Computed values

Hf(N(CH₃)₂)3(NH₃)* → Hf(N(CH₃)₂)3* + NH₃* on Hf/N-terminated HfN(100)
functional: rev-vdW-DF2
remark: this method puts whole depositions too far uphill
reaction energy (each species adsorbed separately): -0.51 eV

surface reaction SiCl₂(a) → SiCl(a) + Cl(a) on the Si termination of Mo₃Si(110) in the presence of 14.8 preadsorbed Si atoms per nm², surface cell area 1.35 nm²
functional: r2SCAN+rVV10//rev-vdW-DF2
remark: the same calculation in rev-vdW-DF2 missed its lab check on clean surfaces' barriers; an adsorbed state may be short-lived; the layer has a lower arrangement that the search missed
activation barrier from the adsorbed reactant: 0.48 eV

ZnO:Be (25 cat%), layered hexagonal structure with the layers fixed flat, +1% biaxial strain relative to the wurtzite phase's (0001) plane, one Zn₃₆Be₁₂O₄₈ SQS cell
functional: PBEsol
remark: not checked against measurements
energy relative to the wurtzite film: 205.2 meV per formula unit

amorphous mixed oxide of indium, gallium and zinc in the atomic proportions 1:3:2, O atom (bonded to 2 Ga and 2 Zn; 2.72 Å from the defect) at an O vacancy (charge +2; the missing O was bonded to 3 Ga and 1 Zn; nearest metals Ga at 2.1 Å, Ga at 2.3 Å, Ga at 2.3 Å, Zn at 2.4 Å and Ga at 3.0 Å)
functional: LAK on r2SCAN geometries
remark: such values missed their lab check; a learned potential made the glass
quadrupole coupling C_Q of ¹⁷O: 2.61 MHz

TiSi (Pnma), substitutional Hf impurity at the Ti site
functional: RPBE on r2SCAN geometries
remark: not checked against measurements
solution energy (against bulk Hf and bulk Ti): 0.09 eV

antipolar Pbca phase of ZrO₂ with La and V substituted on 9.38% and 9.38% of the cation sites, respectively, stress-free, Zr₂₆La₃V₃O₆₄ SQS supercell, one configuration
functional: PBEsol
remark: not checked against measurements; the polar phase is strongly distorted
energy relative to the polar Pca21 phase: 32.3 meV per formula unit

gas-phase dissociative ionization e⁻ + HNsBu2 → CH3CH2CH(CH3)NHC(CH3)CH2CH3 + H⁺ + 2 e⁻, parent molecule: di-sec-butylamine
functional: CCSD(T)//ωB97X-D3(BJ)
thermochemical threshold energy at 0 K: 17.45 eV

bare InP(110) surface, C atom (in C2H5Zn; bonded to 2 H, C and Zn) of the adsorbed product of the step ZnEt2 → ZnEt* + Et*, θ = 0.68 nm⁻²
functional: HSE06 ΔSCF on r2SCAN+rVV10 geometries
remark: not checked against measurements; the product may have lower forms
core-level C 1s binding-energy shift (relative to C bonded to 2 H, C and Zn in gaseous ZnEt2): -0.65 eV